Simulation summary

formula & symmetry & case & functional & result \\
\hline
Ca2MgAu & P4/mmm & - & PET-OMAD-S (machine-learned potential) & bulk modulus 35 GPa \\
tetragonal intermetallic Mg₃La₄Sc (1 1 0) & P4/mmm & 13.7 Å slab & r2SCAN+D3(BJ)-ATM & surface energy 0.98 J/m² \\
hexagonal intermetallic Ti₂TaZn₆ & P6/mmm & Ta_Zn⁰ center, 27-atom supercell & DFT-HSE06 & density of states within about 0.4 eV of the Fermi level 0.461 states/eV per atom \\
tetragonal La₈Ge₅Sb & I4̄ & Laᵢ⁰ center, 28 atoms per supercell, pure elements as reference & DFT-PBEsol & defect formation energy 1.55 eV \\